Computed values

Cr2Cu2As3O in P4/nmm was studied in r²SCAN+rVV10, where its highest spin moment in any atom-centred sphere equals 3.49 μB. EuMg2Bi2 in P-3m1 was studied in r²SCAN+rVV10, where its highest spin moment in any atom-centred sphere equals 6.95 μB. Within r2SCAN, Mn6Fe6GeSi3 in R-3m is found to have a highest spin moment in any atom-centred sphere of 2.94 μB. Within r²SCAN+U, Rb2AgCuF6 in Fm-3m is found to have a highest spin moment in any atom-centred sphere of 1.03 μB. PtV2Te6 in C2/m was studied in r²SCAN+rVV10, where its highest spin moment in any atom-centred sphere equals 0.63 μB. Within r²SCAN+U, Li3MnO2F2 in Cmmm is found to have a highest spin moment in any atom-centred sphere of 3.30 μB. Within r2SCAN, Ra4GdIr3O12 in R-3m is found to have a highest spin moment in any atom-centred sphere of 6.82 μB. Gd2Ni2Al in Immm was studied in r2SCAN, where its highest spin moment in any atom-centred sphere equals 7.14 μB. Ca2EuBi2 in P-3m1 was studied in r²SCAN+rVV10, where its highest spin moment in any atom-centred sphere equals 6.96 μB. Ca2MnNi3Ge4 in P-4m2 was studied in r2SCAN, where its highest spin moment in any atom-centred sphere equals 3.51 μB. CaMn2O6 in C2/m was studied in r²SCAN+U, where its highest spin moment in any atom-centred sphere equals 2.42 μB. Li3MnFe2(BO3)3 in P1 was studied in r²SCAN+U, where its highest spin moment in any atom-centred sphere equals 4.11 μB.